First-principles data

rVV10 gives a neutral vacant selenium site (VSe) (site 1 of 3) in HfTiSe3Te (space group Pm, No. 6) (supercell of 24 atoms) a density of states within about 0.4 eV of the Fermi energy of 0.508 states/eV per atom.

r²SCAN+D3(BJ) predicts that HSbS2 (space group P-1, No. 2) has a lattice parameter along the a axis of 3.898 Å, a unit-cell edge length b of 5.934 Å and a c-axis length of 7.543 Å.

r2SCAN meta-GGA predicts that iodine incorporated on the bromine sublattice (IBr) (site 1 of 3) in potassium copper bromide (K2CuBr3) (space group Pnma, No. 62) (substitution level 1/24) has a ΔE_sub of 0.59 eV.

DFT (PBEsol) gives Mn2AuC (space group R-3m) an enthalpy of formation of -0.05 eV per atom.

optPBE-vdW gives neutral oxygen at an interstitial site (O_i) in Nb2Pd9Zn intermetallic (space group P4/mmm, No. 123) (supercell size: 24 atoms, reference: pure elements) (remark: doubtful: it includes the strain energy of another functional's geometry) a formation energy of -0.36 eV.

DFT (PBEsol) predicts that a neutral Zn-on-Y antisite (14-fold site) in Y3RhZn2 (space group P4/mmm) (24-atom cell) has a density of states within about 0.4 eV of the Fermi energy of 0.695 states/eV per atom.

HSE12 gives LaIrRhSnP (space group P4/nmm, No. 129) a density of states within about 0.2 eV of the Fermi energy of 0.263 states/eV per atom.

r2SCAN meta-GGA gives BaSb2Ga2O7 (space group R32, No. 155) an average electron effective mass of 0.94 mₑ.